Simulation summary

Q: What does rev-vdW-DF2//r²SCAN+rVV10 give for the reaction Ni* + 2 Cl* → Ni vacancy + NiCl2(g) at a top Ni atom (originally bonded to 5 Cl) on NiCl2(10-14) (1.44 nm² cell) (remark: not checked against measurements)?
A: The ΔE$_{des}$ of the etch product is 2.75 eV.

Q: What does r²SCAN+rVV10 give for the reaction Mn(hfac)2* → Mn vacancy + Mn(hfac)2(g) at a top Mn atom (originally bonded to 5 Cl) on MnCl$_{2}$(10$\bar{1}$4) facet (1.58 nm² slab cell) (remark: not checked against measurements)?
A: The ΔE$_{des}$ of the etch product is 2.15 eV.

Q: What does RPBE//r²SCAN+rVV10 give for the reaction Ni(acnac)2* + 2 H* (on O) → Ni vacancy holding 2 H + Ni(acnac)2(g) (acnac = 4-iminopent-2-en-2-olate) at a top Ni atom (originally bonded to 5 O) on bare NiO(100) (1.38 nm² cell) (remark: not checked against measurements)?
A: The ΔE$_{des}$ of the etch product is -1.09 eV.

Task: estimate the rev-vdW-DF2//r²SCAN+rVV10 result for the reaction Mg(py)* + 2 Cl* → Mg vacancy + MgCl2(py)(g) (py = pyridine) at a top Mg atom (originally bonded to 5 Cl) on MgCl2(10-14) (1.56 nm² cell) (remark: not checked against measurements).
Answer: ΔE$_{des}$ of the etch product 2.83 eV

Q: What does rev-vdW-DF2//r²SCAN+rVV10 give for the reaction Pd(CO)2* + 2 Cl* → Pd vacancy + PdCl2(CO)2(g) at a top Pd atom (originally bonded to 4 Cl) on α-PdCl$_{2}$(110) (1.55 nm² slab cell) (remark: not checked against measurements; a state may be metastable)?
A: The ΔE$_{des}$ of the etch product is 2.30 eV.

Task: estimate the ωB97M-V//r²SCAN+rVV10 result for the reaction HfH* + 3 Cl* → Hf vacancy + HfHCl3(g) at a top Hf atom (originally bonded to 4 O and 3 Cl) on chlorinated m-HfO$_{2}$($\bar{1}$11), Cl areal density 9.2 × 10¹⁴ cm⁻² (1.31 nm² slab cell) (remark: not checked against measurements; includes the strain of a crowded layer; may include a rearrangement of the surface).
Answer: ΔE$_{des}$ of the etch product 2.96 eV

Q: What does RPBE//r²SCAN+rVV10 give for the reaction ZrCl* + 3 F* → Zr vacancy + ZrF3Cl(g) at a top Zr atom (originally bonded to already come out onto the surface, 6.4 Å from its site, and has 6 F) on fluorinated m-ZrO$_{2}$($\bar{1}$11) with 18.0 F/nm² (restructured surface, 1.33 nm² supercell) (remark: not checked against measurements; the surface has many rebuilt forms, and lower ones may exist; the surface is metastable, as it has a lower form)?
A: The ΔE$_{des}$ of the etch product is 0.81 eV.

Q: What does HSE06-D3(BJ)//r²SCAN+rVV10 give for the reaction Sn(hfac)2* + 2 F* → Sn vacancy + SnF2(hfac)2(g) at a top Sn atom (originally bonded to 5 O and 1 F) on fluorinated rutile SnO2(110), with 9.3 F per nm² (1.29 nm² cell) (remark: not checked against measurements; a state may be metastable; crowded by its periodic images; sensitive to the slab's thickness)?
A: The ΔE$_{des}$ of the etch product is 2.82 eV.